Calculated properties

Crystal	Space group	Case	Theory	Remark	Ballistic conductance relative to the clean film along the same crystal direction
NbAs	I41md	substrate-free layer, 0.59 nm thick, parallel to the (001) plane, 4 atomic layers, unlike faces with the top one Nb-terminated, with 8.3 Cl atoms/nm² adsorbed in an ordered layer on the top face, 300 K, current along the more conductive in-plane <100> axis	DFT (r2SCAN)	not checked against measurements; for the clean film: magnetic here, unlike the bulk, perhaps spuriously	2.30
Ir	Fm-3m	substrate-free layer, 0.68 nm thick, parallel to the (110) plane, 5 atomic layers, with 9.5 O atoms/nm² adsorbed in an ordered layer on the top face, 300 K, current along [001]	RPBE on rescaled r2SCAN geometries	not checked against measurements; for the clean film: functionals differ widely on its moments	0.490